First-principles data

At the GGA-PBEsol level, the band of the bend of SiH bonded to three Si (4 modes per cell) at the reacting site before the step Si2H6(g) → SiH3* + SiH3* (at two bonded surface atoms (bare Ge and bare Ge)) on (110)-oriented silicon with hydrogen surface termination outside the reaction site (1.3 nm² surface cell) shows a harmonic band position averaged over modes with intensities as weights of 590 1/cm.
According to RPBE at r²SCAN's lattice, Al on Si's site next to C on O's site in alpha-quartz SiO2 in P3221 (charge +3, C1 symmetry, local vibrational mode: the only one, mainly a stretch of O-C) (remark: its lab check passed, but had no case like this; the structure may be metastable in r2SCAN) has a wave number within the harmonic approximation of 2276 1/cm.